| Compound | Symmetry | Case | Method | Remark | Result | experiment |
|---|---|---|---|---|---|---|
| RbAgF₆ | R3̄m, rhombohedral | - | DFT-r2SCAN | - | volume per atom 16.0 Å3/atom | - |
| BaZnCd₆ | P4/mmm, tetragonal | - | DFT (LDA) | - | volume per atom 23.6 Å3/atom | - |
| C₁₀H₆Cl₂CuI₄N₂ | P1̄, triclinic | - | r2SCAN+D3(BJ) | - | net magnetization 0.04 μB per atom | - |
| SrCrSi4O10 | P4/ncc | - | HISS | - | elastic stiffness coefficient c44 22.32 GPa; maximum site-projected spin moment 3.266 μ_B; polycrystalline Poisson's ratio ν (Hill average) 0.325; longitudinal sound speed in the polycrystalline material 6.916 km s⁻¹; shear sound speed (polycrystalline) 3.519 km s⁻¹; ΘD (elastic) 492.6 K | - |
| ordered In₀.₈₇₅Ga₀.₁₂₅Se₀.₅S₀.₅ | P3m1, trigonal | uniaxial [0001] strain of -1.5% | r2SCAN+D3(BJ) | - | conduction-band effective mass 0.17 m_0 | - |
| ordered In₀.₁₂₅Al₀.₈₇₅As₀.₈₇₅P₀.₁₂₅ | Cm, monoclinic | at 8 GPa | PET-MAD-S 1.6 (machine-learned potential) | - | volume per atom 21.1 Å3/atom | - |
| NiTa₂Cl₁₂ | P1̄, triclinic | uniaxial [100] strain of -1.2% | rVV10 | doubtful | direction-averaged hole mass mh (harmonic mean) 3.648 m_0 | - |
| PbMg₂Se₂Te | Immm, orthorhombic | uniaxial [001] strain of +2.25%, laterally clamped | mTASK | - | direction-averaged hole mass mh (harmonic mean) 0.152 m_0 | - |
| TiAg6Al5 | Cmmm | - | PET-OMat-S (machine-learned potential) | - | E_form -0.04 eV per atom | - |
| LaHfSbO₆ | P312, trigonal | -1% equibiaxial strain in (112̄0) | MS1 | - | volume per atom 14.3 Å3/atom | - |
| SnPt₂O₆ | C2/m, monoclinic | - | r2SCAN+D3(BJ) | doubtful | direction-averaged hole mass mh (harmonic mean) 2.347 m_0 | - |
| Fe5Co6In | Immm | -1.6% biaxial strain in the (001) plane | DFT-HSE06 | - | theoretical band gap Eg 0.00 eV | - |
| Zr₃Ti₃GaBi₂ | P6̄2m, hexagonal | - | DFT-PBEsol | - | theoretical band gap Eg 0.00 eV | - |
| Fe₂BC | P6̄m2, hexagonal | using the Ru₂BC cell parameters | EV93 | - | net magnetization 0.44 μB per atom | - |
| In2Al3P5 | R3m | - | DFT-r2SCAN | - | direction-averaged hole mass mh (harmonic mean) 0.320 m_0 | - |
| FeNi₉Cu₂ | P4/mmm, tetragonal | uniaxial [001] strain of -1.2% | PET-OMat-S (machine-learned potential) | - | volume per atom 10.9 Å3/atom | - |
| CuCoS₂ | P6₃/mmc, hexagonal | - | MACE-MPA-0 (machine-learned potential) | - | isotropic shear modulus μ (Hill approximation) 33.84 GPa; Young's modulus (Voigt–Reuss–Hill average) 89.08 GPa; elastic stiffness coefficient c11 100.1 GPa; elastic stiffness coefficient c12 39.29 GPa; elastic stiffness coefficient c13 61.13 GPa; elastic stiffness coefficient c33 306.2 GPa | - |
| HoSCl | Pmmn, orthorhombic | uniaxial [001] strain of +0.75% | rev-vdW-DF2 | doubtful: the run may have ended in a false, metastable or unconverged electronic or spin state | theoretical band gap Eg 0.00 eV | - |
| magnesium hexafluorogermanate | P3̄1c, trigonal | using the MgTiF₆ cell parameters | MN12-SX | - | theoretical minimum vertical band gap 8.290 eV; median of the optical transition energies 17.69 eV | - |
| MgPd₄Pt₄ | I4/mmm, tetragonal | - | AM05 | doubtful: it includes the strain energy of another functional's geometry | E_form -0.22 eV per atom | - |
| beta-lead dioxide | - | -0.5% equibiaxial strain in (110) | HSE12s | - | theoretical band gap Eg 0.23 eV | unstrained PbO2 (β, P42/mnm): optical gap 1.7 eV |
| TaPd₇ | I4/mmm, tetragonal | - | PET-OMat-S (machine-learned potential) | - | E_form -0.33 eV per atom | - |
| CsK2F3 | P-3m1 | - | DFT-PBEsol | doubtful | direction-averaged hole mass mh (harmonic mean) 4.240 m_0 | - |
| Be₄MgTe₅ | I4̄m2, tetragonal | - | GFN1-xTB (tight binding) | without LO-TO splitting | maximum zone-center phonon frequency (no LO-TO splitting) 647 cm⁻¹ | - |